## Na2Cd2F7 (Cmmm)
r²SCAN results
plasma energy: 0.93 eV
root-mean-square Fermi velocity: 0.79 ×10⁵ m/s
ρλ: 50.7 ×10⁻¹⁶ Ω m²
lowest free-carrier plasma energy: 0.75 eV
largest intraband plasma frequency: 1.03 eV
figure of merit ρλ along the optimal transport axis: 45.7 ×10⁻¹⁶ Ω m²

## tetragonal Ir3 Mg1 Ta2 (P4/mmm, #123)
r²SCAN results
plasma energy: 5.71 eV
root-mean-square Fermi velocity: 5.55 ×10⁵ m/s
ρλ: 9.75 ×10⁻¹⁶ Ω m²
lowest free-carrier plasma energy: 4.94 eV
largest intraband plasma frequency: 6.06 eV
figure of merit ρλ along the optimal transport axis: 8.29 ×10⁻¹⁶ Ω m²

## tetragonal Al3 Ga2 Hf1 (P-4m2, #115)
r²SCAN results
plasma energy: 4.88 eV
root-mean-square Fermi velocity: 7.52 ×10⁵ m/s
ρλ: 18.2 ×10⁻¹⁶ Ω m²
lowest free-carrier plasma energy: 4.06 eV
largest intraband plasma frequency: 5.25 eV
figure of merit ρλ along the optimal transport axis: 16.0 ×10⁻¹⁶ Ω m²

## orthorhombic Bi1 Sc5 (Cmmm, #65)
r²SCAN results
plasma energy: 2.18 eV
root-mean-square Fermi velocity: 2.25 ×10⁵ m/s
ρλ: 25.2 ×10⁻¹⁶ Ω m²
lowest free-carrier plasma energy: 2.04 eV
largest intraband plasma frequency: 2.30 eV
figure of merit ρλ along the optimal transport axis: 23.0 ×10⁻¹⁶ Ω m²

## orthorhombic Au1 B1 Ti1 (Cmcm, #63)
r²SCAN results
plasma energy: 4.28 eV
root-mean-square Fermi velocity: 4.87 ×10⁵ m/s
ρλ: 14.3 ×10⁻¹⁶ Ω m²
lowest free-carrier plasma energy: 2.39 eV
largest intraband plasma frequency: 5.51 eV
figure of merit ρλ along the optimal transport axis: 8.12 ×10⁻¹⁶ Ω m²

## SrAg5In7 (Imm2)
r²SCAN results
plasma energy: 4.80 eV
root-mean-square Fermi velocity: 8.39 ×10⁵ m/s
ρλ: 18.9 ×10⁻¹⁶ Ω m²
lowest free-carrier plasma energy: 4.73 eV
largest intraband plasma frequency: 4.84 eV
figure of merit ρλ along the optimal transport axis: 18.3 ×10⁻¹⁶ Ω m²

## BaSrCu2Ge2 (P-3m1)
r²SCAN results
plasma energy: 4.45 eV
root-mean-square Fermi velocity: 4.56 ×10⁵ m/s
ρλ: 14.2 ×10⁻¹⁶ Ω m²
lowest free-carrier plasma energy: 1.43 eV
largest intraband plasma frequency: 5.36 eV
figure of merit ρλ along the optimal transport axis: 10.2 ×10⁻¹⁶ Ω m²

## monoclinic As4 Hf2 Pd4 Ti1 (Pm, #6)
r²SCAN results
plasma energy: 1.03 eV
root-mean-square Fermi velocity: 2.44 ×10⁵ m/s
ρλ: 124 ×10⁻¹⁶ Ω m²
lowest free-carrier plasma energy: 0.80 eV
largest intraband plasma frequency: 1.21 eV
figure of merit ρλ along the optimal transport axis: 99.4 ×10⁻¹⁶ Ω m²

## orthorhombic As1 Cu2 S1 Se2 (Cmc2_1, #36)
r²SCAN results
plasma energy: 2.35 eV
root-mean-square Fermi velocity: 2.86 ×10⁵ m/s
ρλ: 26.8 ×10⁻¹⁶ Ω m²
lowest free-carrier plasma energy: 1.74 eV
largest intraband plasma frequency: 2.98 eV
figure of merit ρλ along the optimal transport axis: 17.5 ×10⁻¹⁶ Ω m²

## V3AlH3 (Pm-3n)
r²SCAN results
plasma energy: 3.88 eV
root-mean-square Fermi velocity: 3.93 ×10⁵ m/s
ρλ: 13.0 ×10⁻¹⁶ Ω m²

## tetragonal Au2 Sr2 Y1 (P4/mbm, #127)
r²SCAN results
plasma energy: 2.60 eV
root-mean-square Fermi velocity: 3.39 ×10⁵ m/s
ρλ: 26.1 ×10⁻¹⁶ Ω m²
lowest free-carrier plasma energy: 2.48 eV
largest intraband plasma frequency: 2.66 eV
figure of merit ρλ along the optimal transport axis: 24.7 ×10⁻¹⁶ Ω m²

## orthorhombic Sc1 Zr1 (Cmcm, #63)
r²SCAN results
plasma energy: 3.59 eV
root-mean-square Fermi velocity: 3.60 ×10⁵ m/s
ρλ: 14.4 ×10⁻¹⁶ Ω m²
lowest free-carrier plasma energy: 3.19 eV
largest intraband plasma frequency: 3.86 eV
figure of merit ρλ along the optimal transport axis: 12.8 ×10⁻¹⁶ Ω m²

## tetragonal ordered BaRhSn0.5Si0.5 (P4mm, #99)
r2SCAN+rVV10 results
plasma energy: 2.35 eV
root-mean-square Fermi velocity: 4.00 ×10⁵ m/s
ρλ: 36.5 ×10⁻¹⁶ Ω m²
lowest free-carrier plasma energy: 1.51 eV
largest intraband plasma frequency: 2.68 eV
figure of merit ρλ along the optimal transport axis: 28.7 ×10⁻¹⁶ Ω m²

## orthorhombic Au6 Sc1 Zn6 (Immm, #71)
r²SCAN results
plasma energy: 4.90 eV
root-mean-square Fermi velocity: 6.76 ×10⁵ m/s
ρλ: 15.1 ×10⁻¹⁶ Ω m²
lowest free-carrier plasma energy: 4.71 eV
largest intraband plasma frequency: 5.27 eV
figure of merit ρλ along the optimal transport axis: 13.9 ×10⁻¹⁶ Ω m²

## Ta6VFe5 (Cmmm)
r²SCAN results
plasma energy: 3.66 eV
root-mean-square Fermi velocity: 3.16 ×10⁵ m/s
ρλ: 12.7 ×10⁻¹⁶ Ω m²
lowest free-carrier plasma energy: 3.52 eV
largest intraband plasma frequency: 3.73 eV
figure of merit ρλ along the optimal transport axis: 12.0 ×10⁻¹⁶ Ω m²

## orthorhombic B1 Cr1 Nb1 (Pnma, #62)
r²SCAN results
plasma energy: 3.24 eV
root-mean-square Fermi velocity: 3.36 ×10⁵ m/s
ρλ: 16.9 ×10⁻¹⁶ Ω m²
lowest free-carrier plasma energy: 2.74 eV
largest intraband plasma frequency: 3.53 eV
figure of merit ρλ along the optimal transport axis: 14.3 ×10⁻¹⁶ Ω m²

## tetragonal Ge2 Sr1 Y2 (P4/mbm, #127)
r²SCAN results
plasma energy: 1.76 eV
root-mean-square Fermi velocity: 3.05 ×10⁵ m/s
ρλ: 50.1 ×10⁻¹⁶ Ω m²
lowest free-carrier plasma energy: 1.70 eV
largest intraband plasma frequency: 1.79 eV
figure of merit ρλ along the optimal transport axis: 49.8 ×10⁻¹⁶ Ω m²

## BaRhCuSb2 (P4/nmm)
r²SCAN results
plasma energy: 3.86 eV
root-mean-square Fermi velocity: 4.73 ×10⁵ m/s
ρλ: 17.3 ×10⁻¹⁶ Ω m²
lowest free-carrier plasma energy: 1.40 eV
largest intraband plasma frequency: 4.62 eV
figure of merit ρλ along the optimal transport axis: 12.3 ×10⁻¹⁶ Ω m²

## LaNiAs2 (Cmcm)
r²SCAN results
plasma energy: 4.12 eV
root-mean-square Fermi velocity: 5.27 ×10⁵ m/s
ρλ: 17.3 ×10⁻¹⁶ Ω m²
lowest free-carrier plasma energy: 1.87 eV
largest intraband plasma frequency: 5.72 eV
figure of merit ρλ along the optimal transport axis: 9.88 ×10⁻¹⁶ Ω m²

## orthorhombic C1 Hf3 Pt1 (Cmcm, #63)
r²SCAN results
plasma energy: 2.95 eV
root-mean-square Fermi velocity: 3.39 ×10⁵ m/s
ρλ: 20.8 ×10⁻¹⁶ Ω m²
lowest free-carrier plasma energy: 1.70 eV
largest intraband plasma frequency: 4.07 eV
figure of merit ρλ along the optimal transport axis: 11.5 ×10⁻¹⁶ Ω m²

## tetragonal ordered SrPt2In1.5Ga0.5 (P-4m2, #115)
r²SCAN results
plasma energy: 4.47 eV
root-mean-square Fermi velocity: 6.26 ×10⁵ m/s
ρλ: 16.4 ×10⁻¹⁶ Ω m²
lowest free-carrier plasma energy: 3.07 eV
largest intraband plasma frequency: 5.02 eV
figure of merit ρλ along the optimal transport axis: 12.9 ×10⁻¹⁶ Ω m²

## tetragonal In2 Pd2 Sr1 (I4/mmm, #139)
r²SCAN results
plasma energy: 4.94 eV
root-mean-square Fermi velocity: 7.32 ×10⁵ m/s
ρλ: 15.3 ×10⁻¹⁶ Ω m²
lowest free-carrier plasma energy: 1.93 eV
largest intraband plasma frequency: 5.89 eV
figure of merit ρλ along the optimal transport axis: 10.8 ×10⁻¹⁶ Ω m²

## Ca3Y2Sb3O14 (C2/m)
r²SCAN results
plasma energy: 0.50 eV
root-mean-square Fermi velocity: 0.91 ×10⁵ m/s
ρλ: 193 ×10⁻¹⁶ Ω m²
lowest free-carrier plasma energy: 0.29 eV
largest intraband plasma frequency: 0.68 eV
figure of merit ρλ along the optimal transport axis: 112 ×10⁻¹⁶ Ω m²

## monoclinic Ag1 Au2 Cu2 Ga2 (C2/m, #12)
r²SCAN results
plasma energy: 6.77 eV
root-mean-square Fermi velocity: 10.2 ×10⁵ m/s
ρλ: 11.4 ×10⁻¹⁶ Ω m²
lowest free-carrier plasma energy: 6.12 eV
largest intraband plasma frequency: 7.45 eV
figure of merit ρλ along the optimal transport axis: 9.72 ×10⁻¹⁶ Ω m²